First-principles data

## near-interface V_As plus H for Al$_{2}$O$_{3}$ on As-terminated GaAs(001), depth 0.7 Å in the GaAs, upper As-terminated (001) face against Al$_{2}$O$_{3}$, interface 1
HSE06 results
remark: one site in one model; one charge is only metastable; its depth differs with its charge; this method missed its lab check
ε(+2/0) − E$_{VBM}$, GaAs: -0.25 eV
ε(+1/0) − E$_{VBM}$, GaAs: -1.12 eV

## arsenic vacancy near the interface between HfO$_{2}$ and Ga-terminated GaAs(001), 7.6 Å into the GaAs from interface 1, the upper cation-terminated (001) face of GaAs against HfO$_{2}$, site bonded to 4 Ga
HISS results
remark: one site in one model; the same calculation in HSE06 missed its lab check
ε(+3/+1) − E$_{VBM}$, GaAs: 0.01 eV
ε(+1/-1) − E$_{VBM}$, GaAs: 0.90 eV